{"compound": "Ba7S3F8", "space_group": "R-3m", "method": "HSE06", "calculated lowest direct bandgap [eV]": 4.65}
{"compound": "hexagonal Zn3Ni2Ca6As6", "space_group": "P-62m", "method": "r²SCAN+rVV10", "shear elastic modulus [GPa]": 30, "Young modulus [GPa]": 76}
{"compound": "Na2GaTeO4F3", "space_group": "Imma", "system": "element: Na", "method": "r²SCAN", "E_bind (least tightly bound Na atom) [eV]": 4.86, "Na extraction potential at the weakest-binding occupied site [V]": 4.86, "negative of the relaxation volume of the lowest-energy Na vacancy [Å^3]": -2.2, "change in total magnetic moment of the cell on removing one Na atom [Bohr magnetons]": 1, "onset potential for sodium extraction [V]": 4.86}
{"compound": "tetragonal Pd16Hf4Sc2Si7", "space_group": "P4/mmm", "method": "LDA", "bulk modulus [GPa]": 203}
{"compound": "CaY4AgAlBi", "space_group": "Fmmm", "method": "PBEsol", "shear elastic modulus [GPa]": 30, "Young modulus [GPa]": 76}
{"compound": "monoclinic Mn3Hg2O8", "space_group": "C2/m", "system": "(100) surface, on: cation", "method": "r²SCAN+U", "remark": "with the H2O split", "H2O adsorption energy (ΔE_ads) at a cationic metal or metalloid center [eV]": -1.18, "cation-site adsorption energy of H2O relative to that of NH3 [eV]": 0.20}
{"compound": "rhombohedral Co3MnTi2", "space_group": "R-3m", "system": "(10-11) surface", "method": "r²SCAN", "specific surface energy [J m⁻²]": 2.5}
{"compound": "orthorhombic Ti3Ca4O10", "space_group": "Pbca", "method": "r²SCAN", "shear elastic modulus [GPa]": 88, "Young modulus [GPa]": 223}
{"compound": "monoclinic MoRhYO6", "space_group": "P2_1/c", "method": "HSE06", "calculated bandgap [eV]": 2.1}
{"compound": "orthorhombic VMnO4", "space_group": "Cmcm", "method": "r²SCAN+U", "cell volume per atom [Å3/atom]": 12}
{"compound": "tetragonal SrTl4TeSe2", "space_group": "I4/mcm", "method": "r²SCAN+rVV10", "shear elastic modulus [GPa]": 16, "Young modulus [GPa]": 40}
{"compound": "orthorhombic Ni8N", "space_group": "Pmma", "system": "(001) surface", "method": "r²SCAN", "workfunction [eV]": 5.0}
{"compound": "cubic Bi15RhNd32Sb16", "space_group": "Pm-3m", "method": "r²SCAN", "remark": "4f moments left out", "net magnetic moment μ [μB per atom]": 0.0}
{"compound": "orthorhombic Ga4Be4SbAs3Te4", "space_group": "P222_1", "system": "(110) surface", "method": "r²SCAN+rVV10", "specific surface energy [J m⁻²]": 0.7}
{"compound": "orthorhombic Pt3Ta2Se4S4", "space_group": "Pbam", "method": "r²SCAN+rVV10", "bulk modulus [GPa]": 47}
{"compound": "cubic Ag2As2O7", "space_group": "Fd-3m", "method": "r²SCAN", "bulk modulus [GPa]": 202}
{"compound": "rhombohedral SrPbAl4O14B4", "space_group": "R-3", "method": "HSE06", "calculated bandgap [eV]": 6.0}
{"compound": "tetragonal BiAl4Sb3", "space_group": "I-42m", "method": "HSE06 with spin-orbit coupling", "difference between the direct and fundamental band gaps (HSE06+SOC) [eV]": 0.11, "SOC-induced band gap narrowing (HSE06) [eV]": 0.33}
{"compound": "tetragonal Zn5Tl2Te6", "space_group": "P-4m2", "method": "r²SCAN+rVV10", "cell volume per atom [Å3/atom]": 29}
{"compound": "RaPdSi", "space_group": "P213", "method": "r²SCAN", "net magnetic moment μ [μB per atom]": 0.0}
{"compound": "monoclinic Ta24NiS49", "space_group": "Cm", "method": "r²SCAN", "calculated bandgap [eV]": 0.0}
{"compound": "ZnV2TeO8", "space_group": "P21/c", "method": "r²SCAN+U", "heat of formation [eV/atom]": -1.9}
{"compound": "orthorhombic Ag2CaSiSe4", "space_group": "I222", "method": "r²SCAN+rVV10", "heat of formation [eV/atom]": -0.8}
{"compound": "orthorhombic B4AsP3", "space_group": "Pmn2_1", "method": "r²SCAN+rVV10", "cell volume per atom [Å3/atom]": 12}